First-principles data

formula & case & theory & remark & result \\
\hline
bare anatase TiO2(101) & reaction SiCl3* → SiCl2* + Cl* (further dissociation; following Si2Cl6 → SiCl3* + SiCl3*; the grafted Si is bonded to one O of the surface; SiCl3 = trichlorosilyl), 1.16 nm² cell & transition-state theory on RPBE//r2SCAN+rVV10 & not checked against measurements; other bonds change too & log10 of the rate coefficient in s⁻¹ for crossing the barrier from the path's starting point at 100 °C -12.4; log10 of the rate coefficient in s⁻¹ for crossing the barrier from the path's starting point at 200 °C -7.2; log10 of the rate coefficient in s⁻¹ for crossing the barrier from the path's starting point at 300 °C -3.9; log10 of the rate coefficient in s⁻¹ for crossing the barrier from the path's starting point at 400 °C -1.5 \\
β-phase Si$_3$N$_4$ (0001) surface functionalized with NH$_2$ at 6.0 groups/nm² and NH at 6.0 groups/nm² & etch step (*N)2(*NH)SiF + HF(g) → (*N)2SiF2···*NH2 (HF adding across the Si-N back bond (to *NH); biaxially strained by +2%), cell area 1.56 nm² & transition-state theory on RPBE//r2SCAN+rVV10 & r2SCAN+rVV10 missed its lab check on barriers; a higher saddle may lie on the way & log10 of the elementary-step rate constant in s⁻¹ from the adsorbed state at T = 25 °C -14.4; log10 of the elementary-step rate constant in s⁻¹ from the adsorbed state at T = 250 °C -2.9; log10 of the elementary-step rate constant in s⁻¹ from the adsorbed state at T = 600 °C 3.2 \\
otherwise H-covered Ge(001)-2×1 & reaction GeCl3* + H* → GeCl2* + HCl(g) (elimination from an adsorbed fragment; the group's Cl leaves with the other site's H) at neighbouring atoms of two dimers in one row (Ge-GeCl3 and Ge-H), 2.56 nm² cell & transition-state theory on r2SCAN+rVV10 & not checked against measurements; the products lie above the transition state & common logarithm of the reaction rate constant over the barrier (s⁻¹) at T = 300 °C -4.0; common logarithm of the reaction rate constant over the barrier (s⁻¹) at T = 400 °C -1.3; common logarithm of the reaction rate constant over the barrier (s⁻¹) at T = 500 °C 0.7 \\
SiO$_2$(101) (α-cristobalite, 4.9 single silanols/nm²) & reaction O-AlMe(OiPr)* + N2O → O-Al(OMe)(OiPr)* + N2 (oxidant's insertion; following O-H* + AlMe2(OiPr) → O-AlMe(OiPr)* + CH4; the grafted Al is bonded to one O and one OH of the surface), cell area 1.63 nm² & transition-state theory on HSE06-D3(BJ)//r2SCAN+rVV10 & not checked against measurements & log10 surface reaction rate constant (s⁻¹, from the adsorbed state, 300 °C) -5.4; log10 surface reaction rate constant (s⁻¹, from the adsorbed state, 400 °C) -2.8 \\